DFT results

Compound  Symmetry  Functional  Result
Ac2NCl3  Ibam, no. 72  r2SCAN+rVV10  elastic constant (C11) 51.0 GPa; elastic constant (C12) 26.7 GPa; elastic constant (C13) 19.5 GPa; elastic constant (C22) 78.1 GPa; elastic constant (C23) 31.2 GPa; elastic constant (C33) 100 GPa
Ti2Mn2Co2GeSi  P-4m2  r2SCAN  electrons per atom (filled shells, Ti 3d) 3.0; band centre from the valence band top (filled shells, Ti 3d) -2.52 eV; electrons per atom (filled shells, Mn 3d) 6.2; band centre from the valence band top (filled shells, Mn 3d) -1.41 eV; electrons per atom (filled shells, Co 3d) 8.0; band centre from the valence band top (filled shells, Co 3d) -2.32 eV
ScMg2Zr  P4mm  r2SCAN  elastic constant (C11) 119 GPa; elastic constant (C12) 12.8 GPa; elastic constant (C13) 41.0 GPa; elastic constant (C33) 78.2 GPa; elastic constant (C44) 64.5 GPa; elastic constant (C66) 21.1 GPa
RbSrAsS4  P21/m, no. 11  r2SCAN+rVV10  nearest neighbours (As–S) 2.16 Å; nearest neighbours (Sr–S) 3.00 Å; nearest neighbours (Rb–S) 3.41 Å
Mg2Hf2Ir3  R-3m  r2SCAN  interband ε2 (0.5 eV) 59; interband ε2 (0.75 eV) 43; interband ε2 (1 eV) 41; interband ε2 (1.25 eV) 27; interband ε2 (1.5 eV) 19; interband ε2 (2 eV) 16
Ag5PuBr12  C2/m  r2SCAN+rVV10  largest spin moment within a sphere 4.14 μB
SrCaCuAs2  Cmc21, no. 36  r2SCAN  resistivity times mean free path along worst axis 56.0 ×10⁻¹⁶ Ω m²
CoO2H  R-3m  r2SCAN+U shifted to the HSE06 gap  onset of direct absorption at 1 per μm 4.19 eV; calculated onset above band gap 0.15 eV; onset of direct absorption at 10 per μm 4.38 eV; direct absorption at 589 nm 0.00 per μm; efficiency of an ideal solar cell 0.5 μm thick by direct absorption 0.0 %
CaNi2B2  C2/c  r2SCAN  quadrupole coupling size (Ni) 12.9 MHz; highest NQR line (Ni) 6.72 MHz; field gradient Vzz (B) 1.23 ×10²¹ V/m²; field gradient's asymmetry (B) 0.24; quadrupole coupling size (B) 1.20 MHz; highest NQR line (B) 0.608 MHz
FeCo3Ir4  I4/mmm, no. 139  r2SCAN  permittivity at 633 nm (ε1) -22; permittivity at 633 nm (ε2) 40
Fr2TlBiI6  Fm-3m  r2SCAN+rVV10 shifted to the HSE06 gap  refractive index at long wavelengths 2.45; electronic permittivity 6.01; refractive index at 589 nm 3.04; onset of direct absorption at 1 per μm 1.53 eV; calculated onset above band gap 0.03 eV; onset of direct absorption at 10 per μm 2.23 eV
La6CoIr2Pd  R3, no. 146  r2SCAN  electrons per atom (filled shells, Ir 5d) 8.0; band centre from the Fermi level (filled shells, Ir 5d) -2.77 eV; electrons per atom (filled shells, Pd 4d) 9.2; band centre from the Fermi level (filled shells, Pd 4d) -3.57 eV